Computed values

(001) PtSiP surface (P2₁/c) by r²SCAN => specific surface energy 1.23 J/m²
ZnSnO₂ (Pnnm) by r2SCAN+rVV10 => net spin moment 0.00 μ_B/atom
(100) ordered Cd₀.₅Zn₀.₅O surface (Pmn2₁) by r²SCAN => specific surface energy 0.91 J/m²
Ba₂BiMgO₆ (Fm3̄m) by r2SCAN+rVV10 => mass per unit volume 6.99 g cm⁻³, ΔE vs. competing phases 68 meV/atom, crystal binding energy relative to isolated atoms 4.85 eV per atom, DOS at EF 0.54 per eV per atom
Y₄ON₃ (R3̄m) by r²SCAN => mean atomic volume 14.4 Å^3/atom
Sc3ZnAl7Ge (Pmmm) by r2SCAN, harmonic => softest optical mode frequency at the Γ point (r2SCAN, negative for an unstable mode) 93 cm-1
ZnSc₈Ti₉N₁₈ (P3̄1m) by r2SCAN, for the best-conducting or the mean polarisation => energy of the lowest-lying plasmon mode for the most conducting or the mean polarization 1.81 eV
CuHf₂S₄ (Fd3̄m) by r²SCAN => enthalpy of formation -1.51 eV per atom
Tb₂MnO₄(PO₄) (I4̄m2), temperature: 300 by Boltzmann equation in r2SCAN+rVV10 (remark: without scattering by spins) => r²SCAN+rVV10 κl,avg at room temperature 10.1 W m-1 K-1, worst-direction phonon thermal conductivity kph at room temperature (Boltzmann transport, r2SCAN) 9.37 W m-1 K-1, anisotropy factor κ_lat(max)/κ_lat(min) at room temperature from the BTE with the r2SCAN meta-GGA 1.25
PbBi₆O₁₂ (P1̄) by r²SCAN => shear modulus G 33 GPa, modulus of elasticity 86 GPa
CoTiO₃ (R3c) by r²SCAN => bulk elastic modulus 196 GPa
AgAuIn₂S₄ (I4̄) by r²SCAN => mean atomic volume 24.4 Å^3/atom
BaTe₂ (I4/mmm) by GGA-PBEsol => mean atomic volume 38.2 Å^3/atom
GaV3O6F2 (Pmm2) by r2SCAN+U => mean atomic volume 10.2 Å^3/atom
Fe3OF5 (Cmmm), temperature: 300, grain: 50 by r2SCAN+U => 4-phonon to total scattering rate ratio τ_4ph⁻¹/τ_tot⁻¹ for heat-carrying modes (phonon BTE, r2SCAN+U, 300 K) 10.1 %, MFP above which phonons contribute half of κL at room temperature from the Boltzmann transport equation with r²SCAN+U 17.2 nm, normalised phonon thermal conductivity κph/κph,bulk at grain size d = 50 nm and T = 300 K (r2SCAN+U) 71 %
(110) Co₂NiPt surface (Cmcm) by r²SCAN => workfunction 5.02 eV
(100) ordered Cu₂Se₂.₅S₀.₅ surface (Pmmn) by r²SCAN => specific surface energy 0.28 J/m²
Sc₃S₂Cl₂ (R3̄m) by r²SCAN => shear modulus G 18 GPa, modulus of elasticity 45 GPa
(013) NbVB₂ surface (Amm2) by r²SCAN => specific surface energy 3.61 J/m²
Li2MgB4 (R-3m), spin-orbit: if heavy by anisotropic Eliashberg theory in r2SCAN => anisotropic Migdal–Eliashberg critical temperature Tc (r²SCAN, SOC-corrected where applicable) 32.8 K
ordered W₀.₅Mo₀.₅Se₂ (P6̄m2) by rev-vdW-DF2 => enthalpy of formation -0.61 eV per atom
NaCaSnCl3F2 (Cm) by r²SCAN => enthalpy of formation -2.40 eV per atom
GdAu₃O₆ (R3̄) by r²SCAN => mass per unit volume 10.69 g cm⁻³, ΔE vs. competing phases 83 meV/atom, crystal binding energy relative to isolated atoms 4.15 eV per atom
(001) Li₂SrO surface (P4/nmm) by r²SCAN => workfunction 2.66 eV